First-principles data

formula & space group & method & result \\
\hline
ScAuP2 & P4/nmm & DFT-r2SCAN & interband ε2 (0.5 eV) 22; interband ε2 (0.75 eV) 22; interband ε2 (1 eV) 21; interband ε2 (1.25 eV) 20; interband ε2 (1.5 eV) 21; interband ε2 (2 eV) 24 \\
Ta2CuZn3 & No. 194 & DFT-r2SCAN & absorption of a small sphere in water (400 to 700 nm) 18 μm²/μm³; absorption of a small sphere in water (700 to 1350 nm) 4.6 μm²/μm³ \\
NaGe2N3 & No. 36 & DFT-HSE06 & theoretical least direct gap 4.13 eV; theoretical band gap with spin-orbit coupling 4.00 eV \\
VWRh6 & P4/mmm & DFT-r2SCAN & volume 13.8 Å³/atom \\
HfNF & Pmmn & r²SCAN+rVV10 & theoretical least direct gap with spin-orbit coupling 2.70 eV \\
Nb4C2PS & P-6m2 & DFT-r2SCAN & width of hyperbolic range 0.00 eV; mean interband ε2 from 800 to 2500 nm 48 \\
Sc3GaO & No. 12 & DFT-r2SCAN & states at the Fermi level 0.50 per eV per atom \\
LaSc4Se6 & No. 63 & DFT-r2SCAN & energy of formation -1.99 eV/atom \\
Rh3Zn2Si2 & R-3m & DFT-r2SCAN & mean Bader charge (Rh) -0.86 e; mean Bader charge (Zn) 0.43 e; mean Bader charge (Si) 0.87 e \\
TaMoPt2 & No. 139 & DFT-r2SCAN & interband ε2 (3 eV) 19; interband ε2 (5 eV) 14 \\
HgCd4Po5 & No. 160 & r²SCAN+rVV10 & mean Bader charge (Hg) 0.05 e; mean Bader charge (Cd) 0.49 e; mean Bader charge (Po) -0.40 e \\
La5Ga2 & No. 15 & DFT-r2SCAN & net moment 0.18 μB/atom \\